r²SCAN+D4 gives GaAlBr2Cl2 [Fmm2] a density of 2.97 g/cm³ and an energy above competing phases of 34 meV/atom.
DFT (r2SCAN) predicts that Na5Hf2F13 [C2/m] has a density of 4.55 g/cm³, an energy above competing phases of -14 meV/atom and a cohesive energy of 5.08 eV/atom.
DFT (r2SCAN) gives Cs$_{2}$Lu$_{2}$Sn$_{3}$O$_{10}$ [C2/m] a density of 5.69 g/cm³ and a cohesive energy of 5.22 eV/atom.
Measurements on Hf3Sb (I-4) find a density of 12.37 g/cm³ (Fe3P type, X-ray density, X-ray powder diffraction). DFT (r2SCAN) gives Hf3Sb [I-4] a density of 12.28 g/cm³, an energy above competing phases of -64 meV/atom, a cohesive energy of 5.85 eV/atom and a states at Fermi level of 0.55 per eV per atom.
DFT (r2SCAN) predicts that Na$_{4}$UO$_{5}$ [I4/m] has a density of 5.24 g/cm³, an energy above competing phases of -64 meV/atom and a cohesive energy of 4.93 eV/atom.
DFT (r2SCAN) predicts that Zr$_{2}$NbIn [P4/mmm] has a density of 7.60 g/cm³ and a states at Fermi level of 0.873 per eV per atom.
DFT (r2SCAN) predicts that In(ClO2)3 [R32] has a density of 2.63 g/cm³ and a cohesive energy of 2.53 eV/atom.
DFT (r2SCAN) gives Li$_{4}$Si [P$\bar{3}$m1] a density of 0.97 g/cm³, an energy above competing phases of 214 meV/atom, a cohesive energy of 2.22 eV/atom and a states at Fermi level of 0.24 per eV per atom.
r²SCAN+rVV10 gives LuAgCd$_{3}$Se$_{5}$ [P3m1] a density of 6.22 g/cm³, an energy above competing phases of 31 meV/atom and a cohesive energy of 3.46 eV/atom.
r²SCAN+rVV10 predicts that Pd$_{4}$PtAlI$_{2}$ [I4/mmm] has a density of 9.21 g/cm³, an energy above competing phases of 8 meV/atom, a cohesive energy of 4.24 eV/atom and a states at Fermi level of 0.26 per eV per atom.
DFT (r2SCAN) gives KNaCu$_{2}$F$_{6}$ [P2/m] a density of 3.94 g/cm³, an energy above competing phases of 30 meV/atom and a cohesive energy of 3.82 eV/atom.
r²SCAN+rVV10 gives Sr$_{3}$Ge$_{2}$N$_{2}$ [P2$_{1}$/m] a density of 4.70 g/cm³, an energy above competing phases of -7 meV/atom, a cohesive energy of 4.22 eV/atom and a states at Fermi level of 0.15 per eV per atom.
Experiment gives GeO2 (argutite, P42/mnm) a density of 6.28 g/cm³ (from X-ray cell). Experiment gives GeO2 (rutile, P42/mnm) a cohesive energy of 340.9 kcal/mol. DFT (r2SCAN) predicts that α-PbO2-type germanium oxide [Pbcn] has a density of 6.35 g/cm³, an energy above competing phases of 36 meV/atom and a cohesive energy of 4.97 eV/atom.
DFT (r2SCAN) gives Be2Ga2O5 [P21] a density of 4.39 g/cm³ and a cohesive energy of 5.47 eV/atom.
DFT (PBEsol) predicts that RbBaIrH6 [F-43m] has a density of 5.32 g/cm³.
DFT (PBEsol) predicts that TiNiSiH [P$\bar{6}$m2] has a density of 5.40 g/cm³ and a states at Fermi level of 0.42 per eV per atom.
Experiment gives TlBC4N4 (tetragonal, I41/a) a density of 2.895 g/cm³ (calculated from X-ray cell). DFT (r2SCAN) gives thallium tetracyanoborate [I$\bar{4}$m2] a density of 2.77 g/cm³, an energy above competing phases of 514 meV/atom and a cohesive energy of 5.56 eV/atom.
Experiment gives Ba2InSbSe5 (orthorhombic) a density of 5.65 g/cm³ (153 K, calculated from X-ray cell). r²SCAN+rVV10 predicts that Ba2InSbSe5 [Cmc21] has a density of 5.59 g/cm³, an energy above competing phases of -11 meV/atom and a cohesive energy of 4.00 eV/atom.
DFT (r2SCAN) predicts that Cs$_{2}$TiWN$_{4}$ [I$\bar{4}$] has a density of 5.68 g/cm³, an energy above competing phases of -72 meV/atom and a cohesive energy of 5.15 eV/atom.
When WOBr3 (phase not stated) is measured, the density is 5.87 g/cm³. DFT (r2SCAN) gives tungsten oxytribromide [P4$_{2}$/mnm] a density of 5.52 g/cm³, an energy above competing phases of -18 meV/atom and a cohesive energy of 4.06 eV/atom.
DFT (r2SCAN) predicts that LiY3SiS7 [P63] has a density of 3.64 g/cm³ and a cohesive energy of 5.19 eV/atom.
r²SCAN+rVV10 predicts that Rb$_{2}$MgGeBr$_{6}$ [P$\bar{3}$m1] has a density of 3.92 g/cm³, an energy above competing phases of 27 meV/atom and a cohesive energy of 3.13 eV/atom.
r²SCAN+rVV10 gives NaB$_{5}$C [Pnma] a density of 2.22 g/cm³, an energy above competing phases of 37 meV/atom and a cohesive energy of 5.91 eV/atom.
r²SCAN+rVV10 gives Cs$_{2}$BeMnCl$_{6}$ [Fm$\bar{3}$m] a density of 3.79 g/cm³, an energy above competing phases of 165 meV/atom and a cohesive energy of 3.55 eV/atom.